Simulation summary

formula & space group & case & theory & result \\
\hline
LaAl4 & I4/mmm & - & r2SCAN meta-GGA & calculated band gap 0.00 eV \\
NpAsSe & P21/m & - & r2SCAN meta-GGA & calculated band gap 0.00 eV \\
Rb5TeCl3 & P4/nmm & - & r²SCAN+rVV10 & density 3.36 g/cm³; cohesive energy 3.07 eV/atom \\
W2P3 & C2/m & - & r2SCAN meta-GGA & energy of formation -0.40 eV/atom \\
CdI & C2/m & - & r²SCAN+D4 & density 5.48 g/cm³ \\
LaRuGe & P4/nmm & - & r2SCAN meta-GGA & density 7.80 g/cm³; energy above competing phases -22 meV/atom; cohesive energy 5.44 eV/atom; states at Fermi level 0.82 per eV per atom \\
Pt4Cd4Si & Cmmm & (010) surface & PET-MAD, on a structure that it relaxed and DFT didn't & adsorption energy of COOH by a learned potential, which relaxed the structure -0.67 eV; adsorption energy of HCOO by a learned potential, which relaxed the structure -1.76 eV; adsorption energy of COOH less that of HCOO by a learned potential, which relaxed the structure 1.09 eV \\
ZrPd3 & Pm-3m & (111) surface & RPBE & adsorption energy of C by RPBE 3.77 eV; adsorption energy of CH3 by RPBE 0.99 eV; adsorption energy of C less that of CH3 by RPBE 2.79 eV \\